## YGa$_{2}$ (space group P6/mmm), neutral Ga vacancy, periodic cell with 24 atoms
GGA-PBEsol results
D(E) averaged from about 0.4 eV below to about 0.4 eV above E$_{F}$: 0.561 states/eV per atom

## C16 Zr$_{2}$Ni, neutral Zr-on-Ni antisite defect, periodic cell with 24 atoms
r2SCAN meta-GGA results
D(E) averaged from about 0.4 eV below to about 0.4 eV above E$_{F}$: 1.116 states/eV per atom

## Mg$_{2}$In (space group P-62m), Au on the Mg site (12-fold site), dopant: Au, 16.7%
GGA-PBEsol results
D(E) averaged from about 0.4 eV below to about 0.4 eV above E$_{F}$: 0.368 states/eV per atom

## Ce2RuFeSi2 (space group P-4m2)
r2SCAN meta-GGA results
remark: doubtful
D(E) averaged from about 0.4 eV below to about 0.4 eV above E$_{F}$: 1.157 states/eV per atom
spin polarization near the Fermi level: 49.35 %
maximum local spin moment: 0.750 μB

## ZrTi$_{2}$N$_{3}$ (space group I4/mmm)
GGA-PBE results
D(E) averaged from about 0.4 eV below to about 0.4 eV above E$_{F}$: 0.414 states/eV per atom

## TiTaRe$_{2}$ (space group Fm-3m), neutral Ti-on-Ta antisite defect, periodic cell with 32 atoms
revTPSS results
D(E) averaged from about 0.4 eV below to about 0.4 eV above E$_{F}$: 0.568 states/eV per atom

## LaAl$_{2}$Ge$_{2}$ (space group P-3m1), with -1.5% equibiaxial strain applied parallel to (0001)
r2SCAN meta-GGA results
D(E) averaged from about 0.4 eV below to about 0.4 eV above E$_{F}$: 0.331 states/eV per atom

## 1T-TiSe2 (space group P-3m1), neutral Li interstitial, 27-atom cell
vdW-DF results
D(E) averaged from about 0.4 eV below to about 0.4 eV above E$_{F}$: 0.336 states/eV per atom

## Fe$_{4}$Co$_{2}$NiPd (space group Pmma)
MS2 results
D(E) averaged from about 0.4 eV below to about 0.4 eV above E$_{F}$: 0.760 states/eV per atom
spin polarization near the Fermi level: -61.35 %
maximum local spin moment: 2.804 μB

## η-AuSn$_{4}$ (space group Ccce)
GGA-PBEsol results
D(E) averaged from about 0.4 eV below to about 0.4 eV above E$_{F}$: 0.404 states/eV per atom

## VSn$_{2}$PtS$_{8}$ (space group P2)
vdW-DF2 results
remark: doubtful: the cell's symmetry or starting geometry may have kept it from a lower structure
D(E) averaged from about 0.4 eV below to about 0.4 eV above E$_{F}$: 0.364 states/eV per atom

## ZrTa$_{3}$C$_{4}$ (space group Pm-3m)
GGA-PBEsol results
remark: doubtful
D(E) averaged from about 0.4 eV below to about 0.4 eV above E$_{F}$: 0.317 states/eV per atom

## L12 TiPt$_{3}$ (space group Pm-3m), Ag on the Pt site, substituted fraction x = 1/24
GGA-PBEsol results
remark: doubtful
D(E) averaged from about 0.4 eV below to about 0.4 eV above E$_{F}$: 0.574 states/eV per atom

## IrPtPd$_{2}$Si$_{4}$ (space group Pm), Cd on the Pd site (next to 2 Pd, 2 Pt and 6 Si), dopant: Cd, 25%
r2SCAN+SOC results
D(E) averaged from about 0.4 eV below to about 0.4 eV above E$_{F}$: 0.248 states/eV per atom

## NbSi$_{2}$C$_{3}$ (space group P3m1), neutral Si vacancy (site 1 of 2), periodic cell with 24 atoms
GGA-PBE results
remark: doubtful
D(E) averaged from about 0.4 eV below to about 0.4 eV above E$_{F}$: 0.401 states/eV per atom

## Ta$_{2}$NbN$_{3}$ (space group P-62c), vanadium on the Ta site (6-fold site), dopant: V, 25%
r2SCAN meta-GGA results
D(E) averaged from about 0.4 eV below to about 0.4 eV above E$_{F}$: 0.146 states/eV per atom

## Fe$_{3}$AlH (space group Pm-3m), neutral H vacancy, periodic cell with 40 atoms
RPBE results
D(E) averaged from about 0.4 eV below to about 0.4 eV above E$_{F}$: 0.692 states/eV per atom
spin polarization near the Fermi level: -64.81 %
total spin magnetic moment of the cell: 49.54 μB
maximum local spin moment: 2.150 μB

## Pt$_{5}$S$_{2}$Se$_{8}$ (space group P-3m1), Cl on the Se site (site 2 of 4), substituted fraction x = 1/32
PBE+D3(BJ) results
D(E) averaged from about 0.4 eV below to about 0.4 eV above E$_{F}$: 0.259 states/eV per atom

## TiWAl$_{6}$ (space group C2/m), neutral Ti-on-Al antisite defect (next to 8 Al, 2 Ti and 2 W), periodic cell with 24 atoms
SCAN results
D(E) averaged from about 0.4 eV below to about 0.4 eV above E$_{F}$: 0.306 states/eV per atom

## TaRu3 (space group Pm-3m)
r2SCAN meta-GGA results
D(E) averaged from about 0.4 eV below to about 0.4 eV above E$_{F}$: 1.032 states/eV per atom

## cubic Laves phase HfV$_{2}$, Ta on the Hf site, substituted fraction x = 1/8
r2SCAN meta-GGA results
D(E) averaged from about 0.4 eV below to about 0.4 eV above E$_{F}$: 2.003 states/eV per atom

## HfZrAl$_{6}$ (space group Cmcm)
r2SCAN meta-GGA results
remark: doubtful
D(E) averaged from about 0.4 eV below to about 0.4 eV above E$_{F}$: 0.233 states/eV per atom

## LiFeP (space group P4/nmm), Cl on the P site, substituted fraction x = 1/8
r2SCAN+SOC results
D(E) averaged from about 0.4 eV below to about 0.4 eV above E$_{F}$: 0.413 states/eV per atom

## CoNi3Si4 (space group Pm), neutral Ni vacancy (site 1 of 3), 32-atom cell
r2SCAN meta-GGA results
D(E) averaged from about 0.4 eV below to about 0.4 eV above E$_{F}$: 0.266 states/eV per atom

## AlCu (space group R-3m)
GGA-PBE results
D(E) averaged from about 0.4 eV below to about 0.4 eV above E$_{F}$: 0.310 states/eV per atom

## A15 trichromium silicide, As on the Si site, dopant: As, 12.5%
GGA-PBE results
D(E) averaged from about 0.4 eV below to about 0.4 eV above E$_{F}$: 0.728 states/eV per atom

## Ni$_{3}$AgCu$_{2}$Sn$_{2}$ (space group Cmmm), Zn on the Cu site (next to 8 Ni and 4 Sn), dopant: Zn, 12.5%
GGA-PBE results
D(E) averaged from about 0.4 eV below to about 0.4 eV above E$_{F}$: 0.494 states/eV per atom

## HgBa$_{2}$Ca$_{2}$Cu$_{3}$O$_{8}$ (space group P4/mmm), neutral Cu vacancy (site 2 of 2), periodic cell with 32 atoms
GGA-PBE results
remark: doubtful
D(E) averaged from about 0.4 eV below to about 0.4 eV above E$_{F}$: 0.266 states/eV per atom

## HfTi2Nb2C2N3 (space group Imm2)
GGA-PBEsol results
D(E) averaged from about 0.4 eV below to about 0.4 eV above E$_{F}$: 0.380 states/eV per atom
formation energy referenced to the Imm2 phases of Ti$_{3}$Nb$_{2}$C$_{2}$N$_{3}$ and Hf$_{3}$Nb$_{2}$C$_{2}$N$_{3}$: 20.39 meV atom⁻¹

## NiAl2 (space group P-3m1), Cd substituting for Al, 25% Cd
r2SCAN meta-GGA results
D(E) averaged from about 0.4 eV below to about 0.4 eV above E$_{F}$: 0.449 states/eV per atom

## Hf$_{2}$Ti$_{3}$NbN$_{6}$ (space group C2/m), C on the N site (next to 3 Hf and 3 Ti), dopant: C, 16.7%
LAK results
D(E) averaged from about 0.4 eV below to about 0.4 eV above E$_{F}$: 0.356 states/eV per atom

## HfOTe (space group P3m1)
GGA-PBEsol results
remark: doubtful: the average over energy may be far from the value at the Fermi level itself, and can even change the other way
D(E) averaged from about 0.4 eV below to about 0.4 eV above E$_{F}$: 0.424 states/eV per atom